Simulation summary

compound & space group & functional & result \\
\hline
orthorhombic BaEr2Se4 & Pnma, #62 & r²SCAN+rVV10 & bulk modulus 60 GPa \\
tetragonal ordered In2Te0.75Se4S0.25 & I4/m, #87 & r²SCAN+rVV10 & shear modulus 18 GPa; Young's modulus 45 GPa \\
tetragonal Al2GeTe & I-42d, #122 & r²SCAN+rVV10 & bulk modulus 57 GPa \\
hexagonal ordered Hf2Ga0.5Al0.5C(0001) surface & P-6m2, #187 & GGA-PBEsol & surface energy 2.02 J/m2 \\